First-principles data

r²SCAN+rVV10 gives a Si atom (in F2Si; bonded to 2 F, and to N and Si of the surface) of reacted SiF2 (turned into F2H2NSi (with NH2 from the slab, on Si)) on NH2- and NH-covered beta-phase Si3N4(0001) (6.0 and 6.0 per nm², respectively) (at a coverage of 0.67/nm²) (remark: other products may be lower) a shortest Si–F bond of 1.61 Å, a longest Si–F bond length of 1.62 Å, a bond length between adsorbate Si and surface N of 1.70 Å, a Si–Si_surf bond length of 2.33 Å and a height above the topmost non-hydrogen atom of the adsorbate-free surface of 0.6 Å.